At the r²SCAN level, an In atom (with a share of the trapped electrons; neighbours O at 2.15, 2.17, 2.27 and 2.35 Å; nearest metal Zn at 2.69 Å; 3.96 Å from the defect) at interstitial H (charge -1; as a hydroxyl; nearest metals Ga at 2.3 Å, Ga at 2.4 Å, Ga at 2.7 Å, Zn at 2.7 Å and Zn at 2.7 Å) in amorphous InGaZnO4 (remark: not checked against measurements; a learned potential made the glass; the structure isn't a minimum in HSE06; it may ionize in a larger cell; metals trap two of the electrons, and in HSE06 such forms are almost never as stable as charge +1; includes a lasting rearrangement of the glass; without the cell's charged background, about 0.2 eV higher per unit of positive charge; with the core hole its sign may differ) shows an initial-state ΔBE(In 1s) vs. the In mean in the defect-free film of 0.31 eV and an initial-state indium 1s core-electron binding energy minus that of the same atom without the defect of -0.04 eV.